Calculated properties

Crystal  Symmetry  Functional  Remark  Energy relative to the composition-weighted average of TiRhCo2 and TiRhNi2 in their P4/mmm forms [meV/atom]
Ti2Rh2Co3Ni  Fmmm, No. 69  LDA  doubtful: it includes the strain energy of another functional's geometry  5.298